First-principles data

normal spinel Al2MgO4, Sb atom occupying an Al lattice site by HSE => closest antimony–oxygen distance, charge state 0 2.19 Å, off-center distance of the Sb dopant, charge state 0 0.01 Å, closest antimony–oxygen distance, charge state -2 2.24 Å, off-center distance of the Sb dopant, charge state -2 0.01 Å, closest antimony–oxygen distance, charge state -3 2.34 Å, off-center distance of the Sb dopant, charge state -3 0.07 Å